DFT results

Cs16TlAg8Bi7Cl48 [Fm-3m]; HSEsol; net magnetization: 0.00 μ_B/atom
CsRbNi12In14 [P-3m1, No. 164]; r²SCAN+rVV10; net magnetization: 0.00 μ_B/atom
Ni6RuZn [I41/amd, No. 141]; r2SCAN; net magnetization: 0.63 μ_B/atom
GdMoN3 [C2/c]; r2SCAN; net magnetization: 0.00 μ_B/atom
Rb17Na6InAl8F48 [R3m, No. 160]; r2SCAN; net magnetization: 0.00 μ_B/atom
CaPuO4 [C2/m, No. 12]; HSE06 (remark: the magnetic order is undecided); net magnetization: 0.33 μ_B/atom
LiMg12Ni4TcO18 [P4/nmm, No. 129]; r²SCAN+U (remark: the magnetic order is undecided); net magnetization: 0.00 μ_B/atom
Co4Al5Si [C2/m, No. 12]; r2SCAN; net magnetization: 0.00 μ_B/atom
Mg2ZnTe3 [Imm2, No. 44]; r²SCAN+rVV10; net magnetization: 0.00 μ_B/atom
HfRu2In2 [I4/mmm]; r2SCAN; net magnetization: 0.00 μ_B/atom
BiCu2O4 [I41/a, No. 88]; PBEsol (remark: the magnetic order is undecided); net magnetization: 0.06 μ_B/atom
Ca2AuN [R-3m, No. 166]; r²SCANh; net magnetization: 0.00 μ_B/atom
CaMn2Si4O12 [P-1, No. 2]; r²SCAN+U+rVV10; net magnetization: 0.00 μ_B/atom
Al35N36H3 [P3m1, No. 156]; r2SCAN; net magnetization: 0.00 μ_B/atom
CaNi9O10 [P4/mmm, No. 123]; r²SCAN+U+rVV10; net magnetization: 0.00 μ_B/atom
In9Se8 [R-3m, No. 166]; r²SCAN+rVV10; net magnetization: 0.00 μ_B/atom